Computed values

formula & symmetry & functional & remark & result \\
\hline
hieratite (KSF) & - & r2SCAN & - & modulus of rigidity 12 GPa; E-modulus 31 GPa \\
LiCu₂TaSe₄(001) surface & No. 111 & r2SCAN & - & ionization energy 3.79 eV \\
BaSc₈Sn₂Te₈ & No. 51 & r2SCAN & - & specific surface energy of the easiest face in its most favourable termination 0.42 J m⁻²; work function of the most stable termination of the lowest-energy surface 1.26 eV \\
NiPt₂(210) surface & No. 62 & r2SCAN & - & electron work function 5.23 eV \\
Tb₂CdS₄ & No. 62 & r2SCAN & 4f moments left out & net magnetic moment μ 0.00 μB per atom \\
Cu₂HfTe₄ & No. 166 & r2SCAN+rVV10 & - & net magnetic moment μ 0.00 μB per atom \\
TiV₂MoO₁₀ & No. 4 & r2SCAN+U & - & crystal density 3.14 g cm⁻³ \\
Nb₄Mo₁₀P₇S₁₄ & No. 150 & r2SCAN+rVV10 & - & K0 66 GPa \\
Fe₂Co & No. 164 & r2SCAN & - & spin polarization of the current (negative for minority spin) 81 %; minimum plasma energy ħω_p over all directions 5.88 eV; largest plasma energy ħω_p along any direction 6.10 eV; ρλ 12.3 10⁻¹⁶ Ω m²; best-axis ρλ product 11.7 10⁻¹⁶ Ω m²; highest ρλ among the transport axes 13.6 10⁻¹⁶ Ω m² \\
ZnAl₃GeN₅ & No. 8 & BEEF-vdW & - & enthalpy of formation -0.85 eV/atom \\
LaLu(BO₃)₂ & No. 148 & an estimate of Ce³⁺'s light (r2SCAN+U ΔSCF and a learned potential's force constants) & - & estimated Ce³⁺ Stokes shift 0.19 eV; predicted full width at half maximum of each of the two Ce³⁺ emission sub-bands at 300 K 180 meV \\
KTiW₃Si₈N₁₆ & No. 194 & r2SCAN & - & enthalpy of formation -1.16 eV/atom \\
NaWO₃ & No. 204 & r2SCAN & - & crystal density 7.37 g cm⁻³; energy above the convex hull of competing phases -2 meV atom⁻¹; energy of cohesion 5.81 eV/atom; electronic DOS g(EF) 0.21 per eV per atom \\
MgZn₃O₄(010) surface & No. 31 & RPBE & on (010), C next to Zn, H to O & RPBE energy barrier for dissociative chemisorption of CH₄(g) 1.12 eV; ETS for CH₄ dissociation in RPBE 1.12 eV; RPBE dissociative adsorption energy of CH₄ (adjacent fragments) 0.10 eV \\
Sr₇BeTa₃₂O₈₈ & No. 1 & r2SCAN & - & crystal density 7.74 g cm⁻³; energy above the convex hull of competing phases 15 meV atom⁻¹; energy of cohesion 7.26 eV/atom \\
HfAu3 & Pmmn & r2SCAN & - & enthalpy of formation -0.51 eV/atom \\